* reaction of adsorbed cyclo[C(CCH)CHCHCHCHCH] with adsorbed O to adsorbed cyclo[C(CCH)CCHCHCHCH] and OH on Mo(110): RPBE//rev-vdW-DF2 activation energy relative to the separately adsorbed reactants 1.83 eV
* SiI(ads) + H(ads) → HI(ads) + Si(ads) on Ni/Si-terminated NiSi(111): optB88-vdW//rev-vdW-DF2 (remark: the same calculation in rev-vdW-DF2 missed its lab check) activation energy relative to the separately adsorbed reactants 1.67 eV
* Rh(CH$_2$CHCH$_2$)$_3$* + O* → Rh(CH$_2$CHCH$_2$)$_2$* + CH$_2$CHCH$_2$O* on Rh(111) predosed to 5.1 O per nm², slab area 1.57 × 10⁻¹⁴ cm² per cell: rev-vdW-DF2 (remark: this method missed its lab check on clean surfaces' barriers; the barrier may be too high, as the path starts above the reactants' lowest state; the barrier may be too low, as DFT didn't follow the whole path; DFT didn't follow the whole path) activation energy relative to the separately adsorbed reactants 2.04 eV
* Al-terminated γ-TiAl(110) surface reaction TiBr$_4$* + Al(CH$_3$CH(CH$_2$)CH$_3$)2* → TiBr$_3$* + Al(CH$_3$CH(CH$_2$)CH$_3$)2Br*: r2SCAN+rVV10//rev-vdW-DF2 (remark: the same calculation in rev-vdW-DF2 missed its lab check; the energy of spin polarization is rev-vdW-DF2's; the program warned about an electronic state; close to its periodic image, so may depend on the cell's size; a lower minimum lies just before the saddle; the slab's lower magnetic state isn't used) activation energy relative to the separately adsorbed reactants 0.29 eV
* reaction Ru(acac)2(CO)2* + O* → Ru(acac)(CO)2* + CH3C(O)2CHC(CH3)O* on Ru(0001), acac: acetylacetonate: rev-vdW-DF2 (remark: this method missed its lab check; only an estimate, as no saddle converged) activation energy relative to the separately adsorbed reactants 0.97 eV
* reaction Ir(cod)(Cp)* + O* → Ir(cod)* + cyclo[CH(O)CHCHCHCH]* on Ir(111), cod: 1,5-cyclooctadiene: r2SCAN+rVV10//rev-vdW-DF2 (remark: the same calculation in rev-vdW-DF2 missed its lab check; the path may rise further; only an estimate, as no saddle converged) activation energy relative to the separately adsorbed reactants 1.14 eV
* surface step MoF$_6$* + H* ⟶ MoF$_5$* + HF* on tetragonal MoSi$_2$(112) terminated by Si: RPBE//rev-vdW-DF2 (remark: a much lower path may exist; only an estimate, as no saddle converged; further bonds break past the saddle) activation energy relative to the separately adsorbed reactants 2.26 eV
* the reaction Al(N(CH3)2)* + H* → Al* + HN(CH3)2* on Al/Ir-terminated IrAl(110): rev-vdW-DF2 (remark: this method missed its lab check; the saddle has no imaginary mode on a rigid slab; the saddle is only one stage's, and another may be higher; DFT didn't follow the whole path) activation energy relative to the separately adsorbed reactants 1.24 eV
* reaction Ru(Me-amd)2* + H* → Ru(Me-amd)* + HMe-amd* on Al-terminated RuAl(100), HMe-amd: N,N'-dimethylacetamidine, Me-amd: N,N'-dimethylacetamidinate: optB88-vdW//rev-vdW-DF2 (remark: the same calculation in rev-vdW-DF2 missed its lab check; only an estimate, as no saddle converged) activation energy relative to the separately adsorbed reactants 2.04 eV
* *Al(CH$_3$)$_2$ClF + *RhF$_5$ → *Rh(CH$_3$)F$_5$ + *Al(CH$_3$)ClF on the mixed Al/Rh-terminated RhAl(110) surface: rev-vdW-DF2 (remark: this method missed its lab check; only an estimate, as no saddle converged; further bonds break past the saddle) activation energy relative to the separately adsorbed reactants 0.95 eV
* reaction SiCH3* + H* → CH4* + Si* on Ru/Si-terminated CsCl-type RuSi(110): rev-vdW-DF2 (remark: this method missed its lab check) activation energy relative to the separately adsorbed reactants 2.47 eV
* the reaction Al(C2H5)3I* + Cu* → Al(C2H5)2I* + Cu(C2H5)* on Al-terminated θ-CuAl2(001): optB88-vdW//rev-vdW-DF2 (remark: the same calculation in rev-vdW-DF2 missed its lab check; the surface itself rearranges; the saddle is only one stage's, and another may be higher; DFT didn't follow the whole path; further bonds break past the saddle) activation energy relative to the separately adsorbed reactants 0.76 eV
* surface reaction AlCl(ads) + H(ads) → Al(ads) + HCl(ads) on W(110): r2SCAN+rVV10//rev-vdW-DF2 (remark: the same calculation in rev-vdW-DF2 missed its lab check) activation energy relative to the separately adsorbed reactants 2.54 eV
* the reaction Nb(Cp)* + H* → Nb* + CpH* on Si-terminated NbSi2(10-12): optB88-vdW//rev-vdW-DF2 (remark: the same calculation in rev-vdW-DF2 missed its lab check; the saddle has no imaginary mode on a rigid slab; the saddle is only one stage's, and another may be higher; the barrier may be too low, as DFT didn't follow the whole path; DFT didn't follow the whole path) activation energy relative to the separately adsorbed reactants 3.66 eV
* surface reaction of acac ligands with adsorbed CH$_3$OH to adsorbed Hacac and CH$_3$O on Co(0001), Hacac: acetylacetone (enol), acac: acetylacetonate: RPBE//rev-vdW-DF2 activation energy relative to the separately adsorbed reactants 0.65 eV
* surface step Mo(OH)Cl$_4$* + H* ⟶ MoCl$_4$* + H$_2$O* on Mo$_3$Si(110) terminated by Si: rev-vdW-DF2 (remark: this method missed its lab check; only an estimate, as no saddle converged; further bonds break past the saddle) activation energy relative to the separately adsorbed reactants 1.19 eV
* reaction MoCl* + H* → Mo* + HCl* on Mo/N-terminated β-Mo2N(001): rev-vdW-DF2 (remark: this method missed its lab check) activation energy relative to the separately adsorbed reactants 2.88 eV
* CHCHCHCHCC* + O* → CCHCHCHCC* + OH* on Cu(111): RPBE//rev-vdW-DF2 activation energy relative to the separately adsorbed reactants 0.84 eV